Computed values

Task: estimate the r2SCAN result for the (101) surface of CsNa2VS4 (space group I-42m) (another cut) (remark: perhaps lowered by a distortion).
Answer: surface energy 0.4 J m-2

Q: What does r2SCAN give for NdAlB4 (space group Cmmm)?
A: The ΔH$_{f}$ is -0.5 eV atom⁻¹.

Q: What does a fit to the RPA's screening (on r²SCAN's bands) give for chalcopyrite MgSiAs2 (space group I-42d)?
A: The inverse screening length is 1.16 Å⁻¹.

Task: estimate the PBEsol result for Sc$_{11}$Tl$_{2}$B$_{20}$ (space group P$\bar{6}$m2, hexagonal).
Answer: resistivity ρ at 300 K 14 μΩ cm

Task: estimate the r²SCAN+rVV10 result for BaLa$_{11}$Sb$_{4}$Te$_{8}$ (space group P4/mmm, tetragonal).
Answer: shear modulus 29 GPa and elastic modulus 75 GPa

Q: What does HSE06 give for Sr2CaIrO6 (space group P21/c)?
A: The calculated band gap is 1.8 eV.

Task: estimate the DD-r²SCANH with spin-orbit coupling result for Ca$_{3}$CdSe$_{4}$ (space group I4/mmm, tetragonal).
Answer: calculated band gap 2.4 eV

Q: What does r²SCAN+rVV10 give for Ag$_{2}$Cu$_{2}$MgCdSi$_{2}$Te$_{8}$ (space group P1, triclinic)?
A: The ΔH$_{f}$ is -0.3 eV atom⁻¹.